tetragonal Fe<sub>2</sub>GaSi (P4/mmm, tetragonal), neutral point defect N<sub>i</sub>, 32 atoms per supercell by HSE (remark: doubtful) → M<sub>tot</sub> per cell 0.018 μ_B